Simulation summary

With optB88-vdW//rev-vdW-DF2, we obtain for the reaction HCOOH* → HCO* + OH* on Ir(111) precovered with 1.9 (MeCp) per nm² (simulation cell of 1.61 nm² in the surface plane) (remark: the same calculation in rev-vdW-DF2 missed its lab check on clean surfaces' barriers) an activation barrier from the adsorbed reactant of 0.31 eV and a reverse activation barrier from the separately adsorbed products of 0.33 eV.